First-principles data

crystal, symmetry, system, functional, result
RbScO2, I-42d, "(110) surface, 10.5 Å film", HSE06, surface energy 0.99 J m⁻²
HfV8W3, P3m1, "neutral W vacancy (next to 3 Hf, 12 V and 1 W), 36-atom cell", PBEsol, D(E) averaged from about 0.4 eV below to about 0.4 eV above EF 0.981 states/eV per atom